DFT results

| crystal | symmetry | theory | result |
|---|---|---|---|
| CaBiO3 | P21/c | DFT (r2SCAN) | elastic stiffness constant C11 195 GPa; elastic stiffness constant C12 97.8 GPa; elastic stiffness constant C13 73.5 GPa; elastic stiffness constant C22 237 GPa; elastic stiffness constant C23 77.0 GPa; elastic stiffness constant C33 194 GPa |
| CuMg14FeO16 | Pmmm | r2SCAN+U | elastic stiffness constant C44 140 GPa; elastic stiffness constant C55 145 GPa; elastic stiffness constant C66 141 GPa |
| Sn2OF5 | C2/m | DFT (r2SCAN) | elastic stiffness constant C11 124 GPa; elastic stiffness constant C12 19.1 GPa; elastic stiffness constant C13 29.6 GPa; elastic stiffness constant C22 170 GPa; elastic stiffness constant C23 32.0 GPa; elastic stiffness constant C33 80.0 GPa |
| Pb2InBr5 | P21/c | r2SCAN+rVV10 | elastic stiffness constant C44 12.4 GPa; elastic stiffness constant C55 12.1 GPa; elastic stiffness constant C66 15.1 GPa; elastic stiffness constant C15 0.0 GPa; elastic stiffness constant C25 0.0 GPa; elastic stiffness constant C35 -0.1 GPa |
| Ca3Pt2Zn4 | C2/m | DFT (r2SCAN) | elastic stiffness constant C46 -2.3 GPa |
| Li5GaS4 | P21/m | DFT (r2SCAN) | elastic stiffness constant C46 -11.9 GPa |
| RbNb4Br11 | Pmma | r2SCAN+rVV10 | elastic stiffness constant C44 6.8 GPa; elastic stiffness constant C55 13.0 GPa; elastic stiffness constant C66 28.2 GPa |
| Bi2MnScO6 | C2/c | r2SCAN+U | elastic stiffness constant C46 -1.2 GPa |
| Ta5Mo3 | P2/m | DFT (r2SCAN) | elastic stiffness constant C46 24.0 GPa |
| Mg2Ag4Sn | Immm | DFT (r2SCAN) | elastic stiffness constant C11 65.7 GPa; elastic stiffness constant C12 57.0 GPa; elastic stiffness constant C13 66.5 GPa; elastic stiffness constant C22 124 GPa; elastic stiffness constant C23 44.6 GPa; elastic stiffness constant C33 114 GPa |
| ZnTeF6 | R-3 | DFT (r2SCAN) | elastic stiffness constant C15 -3.1 GPa |
| Cu2OF2 | Fddd | DFT (r2SCAN) | elastic stiffness constant C44 4.1 GPa; elastic stiffness constant C55 5.9 GPa; elastic stiffness constant C66 45.8 GPa |
| Pd2AuIn | P4/mmm | DFT (r2SCAN) | elastic stiffness constant C11 211 GPa; elastic stiffness constant C12 118 GPa; elastic stiffness constant C13 132 GPa; elastic stiffness constant C33 204 GPa; elastic stiffness constant C44 75.8 GPa; elastic stiffness constant C66 60.2 GPa |
| (H3O)Al(H5O2)F5·2H2O | Pc | r2SCAN+rVV10 | elastic stiffness constant C11 71.5 GPa; elastic stiffness constant C12 18.4 GPa; elastic stiffness constant C13 17.9 GPa; elastic stiffness constant C22 81.3 GPa; elastic stiffness constant C23 22.1 GPa; elastic stiffness constant C33 62.3 GPa |
| Mg8RhIn2 | Immm | DFT (r2SCAN) | elastic stiffness constant C11 108 GPa; elastic stiffness constant C12 35.1 GPa; elastic stiffness constant C13 13.1 GPa; elastic stiffness constant C22 69.1 GPa; elastic stiffness constant C23 43.3 GPa; elastic stiffness constant C33 82.1 GPa |
| Ca2MnN3 | P-1 | DFT (r2SCAN) | elastic stiffness constant C24 6.4 GPa; elastic stiffness constant C25 -2.1 GPa; elastic stiffness constant C26 6.5 GPa; elastic stiffness constant C34 17.1 GPa; elastic stiffness constant C35 7.3 GPa; elastic stiffness constant C36 1.8 GPa |